Simulation summary

Task: estimate the r²SCAN result for GaSb in F-43m (fully relaxed (111)[11-2] shear deformation) (remark: not checked against measurements).
Answer: engineering shear strain at peak shear stress 28 %

Q: What does GGA-PBEsol give for CdTe in F-43m (fully relaxed (001)[110] shear deformation) (remark: not checked against measurements)?
A: The engineering shear strain at peak shear stress is 35 %.

Q: What does GGA-PBEsol give for WC in P-6m2 (WC-type structure, in shear on (0001) along [2-1-10], other stresses relaxed) (remark: not checked against measurements; in r2SCAN an instability sets in before the peak)?
A: The engineering shear strain at peak shear stress is 23 %.

Q: What does RPBE give for Ni3Sn4 in C2/m (Ni3Sn4-type structure, axes b < c < a, β = 105°, in shear on (001) along [010], other stresses relaxed) (remark: not checked against measurements)?
A: The engineering shear strain at peak shear stress is 17.5 %.

Task: estimate the r²SCAN result for LiF in Fm-3m (in shear on (110) along [1-10], other stresses relaxed) (remark: not checked against measurements; in r2SCAN an instability sets in before the peak).
Answer: engineering shear strain at peak shear stress 28 %

Task: estimate the optB88-vdW result for MoS2 in P63/mmc (2H, relaxed (pure) shear in the (0001)[1-100] system) (remark: not checked against measurements).
Answer: engineering shear strain at peak shear stress 5.2 %